amorphous indium-gallium-zinc-oxygen (14.3 at.% In, 14.3 at.% Ga, 14.3 at.% Zn and 57.1 at.% O), point defect Cl<sub>i</sub>, arithmetic mean over sites / HSE06 (remark: this method missed its lab check; a learned potential made the glass; often inside a band) / vertical charge transition level above the VBM, charge 0 to -1 2.85 eV / vertical transition level (0 → -1), depth below the conduction band minimum -0.16 eV
amorphous Si3N4, Sr on Si's site, mean over sites / HSE06 (remark: this method missed its lab check in oxides; a learned potential made the glass) / vertical charge transition level above the VBM, charge -1 to -2 2.83 eV / vertical transition level (-1 → -2), depth below the conduction band minimum 1.42 eV
non-crystalline W25O75, point defect Cu_i, mean over sites / HSE06 (remark: this method missed its lab check; a learned potential made the glass; only 3 of 6 sites gave a value) / vertical charge transition level above the VBM, charge +3 to +2 2.18 eV / vertical transition level (+3 → +2), depth below the conduction band minimum 1.59 eV
amorphous Nb2O5, F on O's site, mean over sites / HSE06 (remark: this method missed its lab check; a learned potential made the glass; only 2 of 6 sites gave a value) / vertical charge transition level above the VBM, charge -1 to 0 3.01 eV / vertical transition level (-1 → 0), depth below the conduction band minimum 1.26 eV